First-principles data

* monoclinic Nb4Ru (space group #12): r2SCAN net magnetization 0.00 μ_B/atom
* orthorhombic Hg7Cd24PtTe32 (space group #35): r2SCAN+rVV10 shear modulus μ 13 GPa, E 35 GPa
* Sr2MgUO6 (space group P21/c): r2SCAN r2SCAN electronic dielectric constant 3.85
* orthorhombic CdAlON (space group #29): r2SCAN mean atomic volume 12.7 Å3/atom